BEEF-vdW run on ZrMn6GaGe5 (space group P-6m2), Al substituting for Ge (site 4 of 4), 1 in 15 finished: N(E) within ~0.4 eV of E_F = 0.624 states/eV per atom, spin polarization ratio near the Fermi energy = 16.39 %, net spin magnetic moment per cell = 35.07 μB, max. atomic spin moment m_s = 2.159 μB
optB88-vdW run on TiSnTaSe6 (space group P3m1, trigonal), Sn-site In (InSn), 1/4 substitution finished: N(E) within ~0.4 eV of E_F = 0.424 states/eV per atom
DFT-r2SCAN run on Ca3PtGa3Sn2 (space group P31m, trigonal) finished: N(E) within ~0.4 eV of E_F = 0.355 states/eV per atom
DFT-PBEsol run on Ca6Mg5Al (space group C2/m), neutral Mg vacancy (site 3 of 3), 24-atom cell finished: N(E) within ~0.4 eV of E_F = 0.776 states/eV per atom
r2SCAN+rVV10 run on V4CrMn (space group P4/mmm, tetragonal) finished: N(E) within ~0.4 eV of E_F = 0.847 states/eV per atom
DFT-HSE06 run on MgZrRhGa (space group F-43m) finished: N(E) within ~0.4 eV of E_F = 0.356 states/eV per atom
DFT-r2SCAN run on Y4Ir4Ga (space group C2/m, monoclinic), neutral vacancy on the Y sublattice (VY) (7-fold site), 27-atom simulation cell finished: N(E) within ~0.4 eV of E_F = 0.525 states/eV per atom
MS1 run on NbRuCoAg (space group Pmmm, orthorhombic) finished: N(E) within ~0.4 eV of E_F = 0.521 states/eV per atom, spin polarization ratio near the Fermi energy = -1.56 %, max. atomic spin moment m_s = 1.477 μB